DFT results

When the W-Mo-Cr compound W3Mo4Cr (P4/mmm) is calculated with DFT (r2SCAN), the reflectance (450 nm) is 57 %, the reflectance (550 nm) is 58 %, the reflectance (633 nm) is 58 % and the reflectance (650 nm) is 58 %. When the 193Ir Mössbauer spectrum of Mg-W-Ir compound Mg5WIr6 (Immm) is calculated with DFT (r2SCAN), the mean isomer shift against Ir metal is 0.06 mm/s. When lithium copper gallium telluride (LiCuGa2Te4) (I-4) is calculated with hybrid DFT (HSE06), the theoretical band gap is 1.81 eV. When the Zr-Pd-Au compound ZrPd5Au6 (Cmmm) is calculated with DFT (r2SCAN), the colour CIELAB (L*) is 80, the colour CIELAB (a*) is 1, the colour CIELAB (b*) is 0.00 and the colour CIELAB (C*) is 1.